Calculated properties

orthorhombic PtMo2Nb [Ama2] was studied in PBEsol, where its incompressibility equals 262 GPa. tetragonal ordered Hf0.5Zr0.5GeO4 [I-4m2] was studied in PBEsol, where its incompressibility equals 209 GPa. Within PET-MAD-S 1.6 (machine-learned potential), Zn5STe4 [R3m] is found to have an incompressibility of 51 GPa. Within PET-OMat-S (machine-learned potential), tetragonal GaZrSc2C [P4/mmm] is found to have an incompressibility of 111 GPa. monoclinic NiMn2Pt6Fe3 [C2/m] was studied in PBEsol (remark: not the ground state), where its incompressibility equals 213 GPa. Within PBEsol, cubic TaV3N [Pm-3m] is found to have an incompressibility of 248 GPa. Na2PbGeCl6 [R3] was studied in PBEsol, where its incompressibility equals 18 GPa. monoclinic In3Al2LaTe6 [Cm] was studied in PBEsol, where its incompressibility equals 37 GPa. tetragonal Ga3IrLa [I4mm] was studied in MACE-MPA-0 (machine-learned potential), where its incompressibility equals 75 GPa. monoclinic ordered ScSi0.75Ge0.25 [Cm] was studied in PET-OMAD-S (machine-learned potential), where its incompressibility equals 100 GPa. Within Stillinger-Weber (force field), monoclinic ordered Hg0.25Zn0.75Te0.75S0.25 [Cm] is found to have an incompressibility of 63 GPa. Within PET-OMAD-S (machine-learned potential), Ba2Ca2Au4As3P [Cm] is found to have an incompressibility of 64 GPa. Within PET-OMAD-S (machine-learned potential), monoclinic Zn2CdSSe2 [Cm] is found to have an incompressibility of 62 GPa. Within SevenNet-l3i5 (machine-learned potential), orthorhombic Ga2Al2YSr [Imm2] is found to have an incompressibility of 63 GPa. Within PBEsol, triclinic ordered MgSb0.25As1.75 [P1] is found to have an incompressibility of 43 GPa. Within PBEsol, hexagonal CuPdBa2Sb2 [P-6m2] is found to have an incompressibility of 54 GPa. Within PET-OMAD-S (machine-learned potential), tetragonal W7V [P4/mmm] is found to have an incompressibility of 281 GPa. Within PBEsol, monoclinic ordered Ba0.5Sr1.5CdSb2 [Cm] is found to have an incompressibility of 35 GPa. Within LDA, trigonal WInAlO6 [P312] is found to have an incompressibility of 245 GPa. orthorhombic AlGaPN [Pmm2] was studied in PET-MAD-S 1.6 (machine-learned potential), where its incompressibility equals 124 GPa. ZrTiMo2Si4 [Pm] was studied in PBEsol, where its incompressibility equals 184 GPa. monoclinic Ca6SeTe3S2 [C2] was studied in PBEsol, where its incompressibility equals 47 GPa. Within SevenNet-0+D3(BJ) (machine-learned potential), monoclinic ScK2SbS4 [P2/m] is found to have an incompressibility of 42 GPa. Within PBEsol, orthorhombic ordered TaGe0.5Si1.5 [Amm2] is found to have an incompressibility of 185 GPa.